Calculated properties

## Cs2SbNbO6 in P4/mmm, No. 123
MACE-MPA-0 (machine-learned potential) results
Hill shear modulus: 89.94 GPa
E_VRH: 218.1 GPa
c11: 243.6 GPa
c12: 71.27 GPa
c13: 64.24 GPa
c33: 251.4 GPa

## ReMn5Pt2 in P4/mmm, No. 123
SevenNet-l3i5 (machine-learned potential) results
remark: doubtful: it relaxed to a cell whose proportions differ from the given one's by over 8%; without LO-TO splitting
highest-frequency Γ mode without LO–TO splitting: 210 1/cm

## InAlS3 in Cm, No. 8
vdW-DF-cx results
electron effective mass: 0.40 m_e

## SiGe in P3m1, No. 156
PBEsol0 results
calculated smallest valence-to-conduction band gap at the same k-point: 2.129 eV

## Sc2HfGeO7 in Cmc2_1, No. 36
PBEsol results
remark: doubtful: it includes the strain energy of another functional's geometry
formation energy per atom: -2.9 eV atom⁻¹

## WMo2VSe8 in P-6m2, No. 187
PBE results
magnetic moment: 0.1 Bohr magnetons per atom

## CoHf2 in Fm-3m, No. 225
PBEsol results
calculated band gap Eg: 0.0 eV
observed: CoHf2 (E9_3, Fd-3m): band gap = 0 eV (a metal, no gap)

## Ta3Zr2C3Si2 in R3m
PET-OMAD-S (machine-learned potential) results
c44: 45.49 GPa
VRH Poisson's ratio: 0.348
longitudinal wave velocity of the polycrystalline aggregate: 5.230 km s⁻¹
transverse wave speed cT in a polycrystalline solid: 2.526 km s⁻¹
Debye temperature derived from elastic moduli: 351.3 K

## CdCl2 in R-3m, No. 166
r2SCAN+D3(BJ)-ATM results
B0: 21 GPa

## FeNbO4 in F222, No. 22
PBEsol results
lattice constant a: 5.416 Å
lattice constant b: 5.418 Å
c-axis length: 9.911 Å
density: 4.859 g/cc
mean nearest-neighbour distance: 1.963 Å

## PbCaZr2O6 in P4/mmm, No. 123
PBE results
remark: doubtful
electron effective mass: 0.71 m_e

## Cr4MoGe3 in I4/mcm
PBE results
average volume per atom: 14 Å3/atom